Compound; Symmetry; System; Theory; Density of states within about 0.4 eV of the Fermi energy [states/eV per atom]
InIr2Ti2; P4/mbm, no. 127; neutral In antisite on the Ti site (In_Ti), calculated in a cell of 30 atoms; PBEsol; 0.619
VNbTi; P4/nmm, no. 129; neutral missing vanadium atom (Va_V), calculated in a cell of 24 atoms; r²SCAN+D3(BJ)-ATM; 1.358